compound  case  theory  remark  result
amorphous Al2O3 with an areal fluorine density of 7.2 atoms/nm²  etch step *AlF + *O + HF(g) + HF(g) → *AlF-F + *O-H + HF(g) (HF splitting its H-F bond over AlF and O, with a second HF as the proton's relay), site with one Al atom bonded in the initial state to F at 1.78 Å and to O at 1.80, 1.88, 1.88 and 1.88 Å, surface supercell of 1.11 nm²  r2SCAN+rVV10  not checked against measurements; a better way to the gas may need less; a higher saddle may lie on the way; a lower path may exist; one patch of a glass that a learned potential made; one site of one small amorphous model; the surface is metastable, as it has a lower form  overall energy barrier (largest increase from any state to a subsequent one, including desorption) 1.12 eV
S diffusion into the Al/Co-terminated CoAl(110) surface  1.5 S/nm², surface → subsurface (2.15–4.3 Å), most stable sites  rev-vdW-DF2  not checked against measurements; the saddle leads to a state with a displaced host atom  overall ΔE‡ (no ZPE correction) 7.75 eV; shift in activation energy due to zero-point vibrations 0.02 eV; attempt frequency ν0 (T = 300 °C) 1.4e+12 s⁻¹